Q: What does PBE+U give for Sr$_{2}$WVO$_{6}$ (space group Fm-3m, cubic)?
A: The formation energy per atom is -2.81 eV atom⁻¹.

Task: estimate the PET-MAD-S 1.6 (machine-learned potential) result for LuYOsCu (space group F-43m, cubic).
Answer: formation energy per atom -0.32 eV atom⁻¹